{"compound": "rhombohedral SSc₂Se", "space_group": "R3m", "method": "r2SCAN", "volume-normalized absorption cross-section of a small spherical particle in water, averaged over λ = 400–700 nm [μm² per μm³]": 28.0}
{"compound": "Y2C3", "space_group": "I-43d", "method": "r2SCAN", "volume-normalized absorption cross-section of a small spherical particle in water, averaged over λ = 400–700 nm [μm² per μm³]": 36.5}
{"compound": "orthorhombic InSr", "space_group": "Fdd2", "method": "r2SCAN", "volume-normalized absorption cross-section of a small spherical particle in water, averaged over λ = 400–700 nm [μm² per μm³]": 21.6}
{"compound": "U2Mo2C3", "space_group": "C2/m", "system": "wavelength: 633, thickness: 10", "method": "r2SCAN", "volume-normalized absorption cross-section of a small spherical particle in water, averaged over λ = 400–700 nm [μm² per μm³]": 13.2, "volume-normalized absorption cross-section of a small spherical particle in water, averaged over λ = 700–1350 nm [μm² per μm³]": 4.5, "mean interband contribution to Im ε between 800 and 2500 nm": 37.2}
{"compound": "Ca7LaPt2", "space_group": "C2/m", "system": "wavelength: 633, thickness: 10", "method": "r2SCAN", "volume-normalized absorption cross-section of a small spherical particle in water, averaged over λ = 400–700 nm [μm² per μm³]": 59.9, "volume-normalized absorption cross-section of a small spherical particle in water, averaged over λ = 700–1350 nm [μm² per μm³]": 6.2, "mean interband contribution to Im ε between 800 and 2500 nm": 32.8}
{"compound": "cubic CaCu₆O₈", "space_group": "Fm-3m", "method": "r2SCAN", "volume-normalized absorption cross-section of a small spherical particle in water, averaged over λ = 400–700 nm [μm² per μm³]": 19.4}
{"compound": "rhombohedral Ga₃O₆Si", "space_group": "R-3", "method": "r2SCAN", "volume-normalized absorption cross-section of a small spherical particle in water, averaged over λ = 400–700 nm [μm² per μm³]": 13.0}
{"compound": "triclinic CuFSe", "space_group": "P-1", "system": "wavelength: 633, thickness: 10", "method": "r2SCAN", "volume-normalized absorption cross-section of a small spherical particle in water, averaged over λ = 400–700 nm [μm² per μm³]": 26.2, "volume-normalized absorption cross-section of a small spherical particle in water, averaged over λ = 700–1350 nm [μm² per μm³]": 16.0, "mean interband contribution to Im ε between 800 and 2500 nm": 15.2}
{"compound": "cubic AgRhY₂", "space_group": "Fm-3m", "system": "wavelength: 633, thickness: 10", "method": "PBEsol", "volume-normalized absorption cross-section of a small spherical particle in water, averaged over λ = 400–700 nm [μm² per μm³]": 21.7, "volume-normalized absorption cross-section of a small spherical particle in water, averaged over λ = 700–1350 nm [μm² per μm³]": 9.6, "mean interband contribution to Im ε between 800 and 2500 nm": 18.5}
{"compound": "tetragonal Au₂Na₂Zn", "space_group": "I4/mmm", "system": "wavelength: 633, thickness: 10", "method": "PBEsol", "volume-normalized absorption cross-section of a small spherical particle in water, averaged over λ = 400–700 nm [μm² per μm³]": 12.1, "volume-normalized absorption cross-section of a small spherical particle in water, averaged over λ = 700–1350 nm [μm² per μm³]": 30.2, "mean interband contribution to Im ε between 800 and 2500 nm": 0.1}
{"compound": "tetragonal Ca₄RuSi", "space_group": "P4/nmm", "system": "wavelength: 633, thickness: 10", "method": "PBEsol", "volume-normalized absorption cross-section of a small spherical particle in water, averaged over λ = 400–700 nm [μm² per μm³]": 43.6, "volume-normalized absorption cross-section of a small spherical particle in water, averaged over λ = 700–1350 nm [μm² per μm³]": 10.9, "mean interband contribution to Im ε between 800 and 2500 nm": 22.3}
{"compound": "orthorhombic Bi₂CdO", "space_group": "Pmna", "system": "wavelength: 633, thickness: 10", "method": "r2SCAN", "volume-normalized absorption cross-section of a small spherical particle in water, averaged over λ = 400–700 nm [μm² per μm³]": 12.9, "volume-normalized absorption cross-section of a small spherical particle in water, averaged over λ = 700–1350 nm [μm² per μm³]": 2.2, "mean interband contribution to Im ε between 800 and 2500 nm": 68.2}
{"compound": "monoclinic Ir₂Ni₂Rh", "space_group": "C2/m", "system": "wavelength: 633, thickness: 10", "method": "r2SCAN", "volume-normalized absorption cross-section of a small spherical particle in water, averaged over λ = 400–700 nm [μm² per μm³]": 7.6, "volume-normalized absorption cross-section of a small spherical particle in water, averaged over λ = 700–1350 nm [μm² per μm³]": 1.7, "mean interband contribution to Im ε between 800 and 2500 nm": 114.7}
{"compound": "Rh2Ir", "space_group": "P63/mmc", "system": "wavelength: 633, thickness: 10", "method": "PBEsol", "volume-normalized absorption cross-section of a small spherical particle in water, averaged over λ = 400–700 nm [μm² per μm³]": 7.0, "volume-normalized absorption cross-section of a small spherical particle in water, averaged over λ = 700–1350 nm [μm² per μm³]": 1.5, "mean interband contribution to Im ε between 800 and 2500 nm": 90.1}
{"compound": "trigonal Hf₂₄N₂₃", "space_group": "P31m", "system": "wavelength: 633, thickness: 10", "method": "r2SCAN", "volume-normalized absorption cross-section of a small spherical particle in water, averaged over λ = 400–700 nm [μm² per μm³]": 35.8, "volume-normalized absorption cross-section of a small spherical particle in water, averaged over λ = 700–1350 nm [μm² per μm³]": 3.4, "mean interband contribution to Im ε between 800 and 2500 nm": 59.5}